Crystal; Space group; System; Theory; Remark; Result; experimental value
ScGaAl2O6; P-3m1; uniaxially strained by -1.5% along [0001]; DFT-r2SCAN; -; "E_strain 2.170 meV atom⁻¹; stress along the uniaxial loading direction (positive for tension) -4.329 GPa"; -
Cd5Zn3Se6Te2; R3m; -; Stillinger-Weber (force field); -; lowest ω_opt(Γ) (< 0 if imaginary) 22.03 cm-1; -
C20H12Cl2N4O4; Cc; -; HSE06+D3(BJ); doubtful: the cell isn't fully relaxed; E_form -0.14 eV/atom; -
TiFe2Al; P4/mmm; -1.5% (100) biaxial strain; DFT-PBEsol; -; lowest ω_opt(Γ) (< 0 if imaginary) 204.4 cm-1; -
MoSe2; P-3m1; -; DFT-PBEsol; -; E_form -0.49 eV/atom; MoSe2 (P63/mmc): formation enthalpy -234.4 kJ/mol (298 K, fluorine combustion calorimetry)
CoPtNi2Si4; Amm2; Amm2 chemical order, 50% hetero-pairs; DFT-HSE06; -; calculated band gap 0.00 eV; -
FeRh4ZnPb2; P4/mmm; -; DFT-PBEsol; -; "elastic tensor component C11 212.6 GPa; elastic tensor component C12 152.8 GPa; elastic tensor component C13 162.2 GPa; elastic tensor component C33 222.6 GPa; elastic tensor component C44 64.20 GPa; isotropic Poisson ratio (VRH) 0.376"; -
Ba3Ag2P4; C2/m; -; DFT-r2SCAN; without LO-TO splitting; highest-frequency Γ mode without LO–TO splitting 321 cm-1; -